According to r2SCAN+rVV10 on rescaled rev-vdW-DF2 geometries, subsurface C_i below the stepped Ru(10-15) surface (1.0 C atoms/nm², lowest-energy site 2.15–4.3 Å below the surface) (remark: the same calculation in rev-vdW-DF2 missed its lab check on pure metals) has an absorption energy (C referenced to gas-phase CH4 − 2 H2, negative = exothermic) of 2.88 eV and an energy with respect to surface-adsorbed C of 1.75 eV.